Calculated properties

When rhombohedral B3AsP2 (space group R3m, rhombohedral) is calculated with PBE0, the net moment is 0.0 μB per atom.

When RhTe3 (space group C2/m) is calculated with r²SCAN+D4, the resistivity times mean free path, along the worst axis is 99.6 10⁻¹⁶ Ω m² and the ratio of the highest to the middle plasma frequency is 1.1.

When 1T'''-MoS2 (space group P31m, trigonal) is calculated with HSE06 hybrid DFT, the computed least direct gap is 1.01 eV.

When Sr2CuSe (space group P3m1) is calculated with r2SCAN meta-GGA, the net moment is 0.0 μB per atom.

When orthorhombic TlAu3Ge (space group Amm2, orthorhombic) is calculated with r2SCAN meta-GGA, the computed band gap is 0.0 eV.

When orthorhombic SnThTl2Te4 (space group Imma, orthorhombic) is calculated with r²SCAN+rVV10, the computed band gap is 0.9 eV.

We ran PBEsol, quasi-harmonic to first order on Ta2MoB2 (space group P4/mbm) and found that its thermal expansion along a at 300 K by PBEsol is 4.8 10⁻⁶/K, its thermal expansion along b at 300 K by PBEsol is 4.8 10⁻⁶/K and its thermal expansion along c at 300 K by PBEsol is 4.7 10⁻⁶/K.

When orthorhombic In3TlBr4 (space group Pmmn, orthorhombic) is calculated with r2SCAN meta-GGA, the electronic permittivity by r2SCAN is 6.59.

We ran HSE06 hybrid DFT on monoclinic ZrCs4Te3Se (space group P2_1/m, monoclinic) and found that its computed band gap is 3.0 eV.

We ran r2SCAN meta-GGA on tetragonal ZnNaP (space group P4/nmm, tetragonal) and found that its volume is 19 Å³ per atom.

We ran HSE06 hybrid DFT on KHoTi2O6 (space group Pbcm) (remark: 4f levels left out) and found that its computed band gap is 4.2 eV.

We ran HSE06 hybrid DFT on trigonal SnYSbO6 (space group P321, trigonal) and found that its computed least direct gap is 4.43 eV, its computed band gap with spin-orbit coupling is 4.41 eV, its density is 6.19 g/cm³ and its energy above competing phases is 30 meV/atom.